Simulation summary

[RPBE//r²SCAN+rVV10] bare Mo(110), reaction Si2H6 → SiH3* + SiH3* (dissociative adsorption), 1.12 nm² cell (remark: not checked against measurements): adsorption energy before reaction, E(adsorbed) − E(separated) = -3.23 eV, overall reaction energy, from the separated reactants to the product = -3.50 eV
[HSE06-D3(BJ)//r²SCAN+rVV10] adsorbate-free InN(10-10), reaction In(CH3)3(g) → In(CH3)2* + CH3* (dissociative adsorption; In(CH3)2 goes to the N atom and CH3 to the In atom) at two bonded surface atoms (bare In and bare N), 1.61 nm² surface cell (remark: not checked against measurements): adsorption energy before reaction, E(adsorbed) − E(separated) = -2.10 eV, overall reaction energy, from the separated reactants to the product = -2.74 eV
[HSE06 on r²SCAN+rVV10 geometries] aluminum and gadolinium co-doped monoclinic ZrO2 (P21/c) on 3.12% and 3.12% of cation sites respectively, with 1.56% of O sites vacant for charge compensation, zero external stress, random alloy modelled by one Zr30AlGdO63 SQS (remark: not checked against measurements; 4f levels left out): highest occupied energy level vs. that of the polar Pca2_1 polymorph, aligned on the anions = -0.05 eV, CBM position referenced to the CBM of the polar Pca21 phase, using anion alignment = 0.05 eV
[DD-r²SCAN] diamond cubic Si (Fd-3m), Bi on Si's site, in its lowest form at each charge: ΔV_rel (q = +1, E_F = E_V) = 15.5 Å3, relaxation volume for q = +1, E_F at the CBM = 12.8 Å3, gradient of formation energy against tensile biaxial strain, (001) plane, charge +1, p-type limit (E_F at VBM) = -121 meV/%, strain derivative of the defect formation energy under uniaxial tension along [110], charge state +1, Fermi level at the VBM = -57 meV/%
[DD-r²SCAN] monoclinic hafnia, Hg_Hf, lowest-energy configuration for each charge state (remark: not checked against measurements): ΔV_rel (q = -2, E_F = E_V) = 11.2 Å3, relaxation volume for q = -2, E_F at the CBM = 8.7 Å3, gradient of formation energy against tensile biaxial strain, (001) plane, charge -2, p-type limit (E_F at VBM) = -242 meV/%, strain derivative of the defect formation energy under uniaxial tension along [100], charge state -2, Fermi level at the VBM = -135 meV/%
[a mean-field microkinetic model on rev-vdW-DF2 (worse than guessing on published processes)] TiI4/purge/SiH3Cl/purge sequence for thermal TiSi2 ALD on C54-TiSi2(111) with Si termination, doses: 10 Pa for 2 s then 100 Pa for 10 s, with 5 s purges (remark: this model missed its lab check; some by-products' volatility is assumed; saturation is unsure, as dense layers rebuild the surface; self-limited growth): net Si deposition per ALD cycle at 400 °C = 4.8 atoms/nm², net Ti deposition per ALD cycle at 400 °C = 2.4 atoms/nm²
[optB86b-vdW on r²SCAN geometries] molybdenum disilicide (I4/mmm), Li_i (remark: not checked against measurements; may not be converged with the cell's size): impurity formation energy of Li with μ_Li = E_bulk(Li) = 3.19 eV
[r²SCAN-D4/SMD//B3LYP-D4 with no outer waters] the aqueous conversion of [Cd(C3H4N2)(H2O)5]²⁺ (octahedral, singlet, ligand bound by 1 ring N, protonated at ring N) to [Cd(C3H4N2)(H2O)6]²⁺ (pentagonal bipyramidal, singlet, ligand bound by 1 ring N, protonated at ring N), balanced by liquid water; ligand, in any protonation state: pyrazole (remark: not checked against measurements): standard Gibbs energy change (ΔG°, 25 °C) = 5.0 kJ/mol
[r2SCAN] interstitial K in amorphous TiSi2O6, q = +1, mean over supercells (remark: not checked against measurements; a learned potential made the glass): migration barrier over 10 Å from the lowest-energy site = 1.35 eV
[r²SCAN+rVV10//rev-vdW-DF2] an adlayer of SiF on Si-terminated NiSi2(111), 1.15 nm² cell (remark: not checked against measurements; lies above a mixture of thinner and denser layers in rev-vdW-DF2): ΔE_f per adsorbate at θ = 2.6 nm⁻² (ref. HF(g), SiH4(g), H2(g)) = -1.42 eV
[rev-vdW-DF2] CH3N adsorbed on Si-terminated HfSi(210) (axes b < c < a): adsorbate net charge from Bader charge analysis = -1.34 e, adsorption-induced work function shift Δφ for a surface area of 1.07 nm² per adsorbate = -0.28 eV, top harmonic vibrational frequency of the adsorbed species = 2970 1/cm
[LAK] C15 Al2Sc (Fd-3m), r2SCAN structure: average Fermi velocity = 5.17 ×10⁵ m/s